We ran r²SCAN+U on Suzuki-type Li6VCl8 and found that its magnetization M is 0.00 Bohr magnetons per atom.
We ran r2SCAN meta-GGA on double perovskite caesium sodium bismuth chloride and found that its magnetization M is 0.00 Bohr magnetons per atom.
We ran r2SCAN meta-GGA on tetragonal rubidium bismuth copper fluoride (RbBiCu2F8) (space group I422, no. 97) and found that its current spin polarization P (maximized over direction) is 0.0 %, its maximum altermagnetic spin splitting is 0.00 eV, its average AM spin splitting is 0.000 eV and its stabilization energy of the best altermagnetic state over the best non-altermagnetic state is -1.9 meV per magnetic atom.
When monoclinic LiMnPO5 (space group C2, no. 5) is calculated with r²SCAN+U, the magnetization M is 0.00 Bohr magnetons per atom.
We ran r2SCAN meta-GGA on imiterite (Ag2HgS2) (space group P21/c) and found that its mass per unit volume is 7.69 g/cm³, its E_hull (compound itself excluded from the hull) is 12 meV/atom and its cohesive energy is 2.59 eV/atom. When it is measured, the density is 7.846 g/cm³ (imiterite, calculated from cell, X-ray).
When tetragonal KGe2Cl5 (space group I4/mcm, no. 140) is calculated with r²SCAN+rVV10, the ΔEf is -1.32 eV/atom.
When hexagonal thorium gold germanide (ThAuGe) (space group P6_3/mmc, no. 194) is calculated with r2SCAN meta-GGA, the volume is 23.0 A^3/atom.
We ran r2SCAN meta-GGA on hexagonal tantalum chromium boride (Ta2CrB6) (space group P6/mmm, no. 191) and found that its ΔEf is -0.60 eV/atom.